Simulation summary

an In dangling bond (backed by two P and one O) with Si in place of the In near the interface of Al2O3 on In-terminated InP(001), 0.3 Å into the InP from interface 2, the lower cation-terminated (001) face of InP against Al2O3 / TASK (remark: one site in one model; a metastable level in HSE06; the defect moves or rebonds away from this site; the same calculation in HSE06 missed its lab check) / Fermi level position above the InP VBM where the stable charge state changes between -1 and -2 1.77 eV